Formula  System  Theory  Work function at a coverage of 1.2 per nm² [eV]  Average QTAIM (Bader) charge per adsorbate at 1.2 nm⁻² [e]  Work function at a coverage of 2.4 per nm² [eV]  Average QTAIM (Bader) charge per adsorbate at 2.4 nm⁻² [e]
N(CH₃)₃/Ni(111)  lateral cell area: 0.85 nm²  rev-vdW-DF2  4.01  0.09  3.29  0.03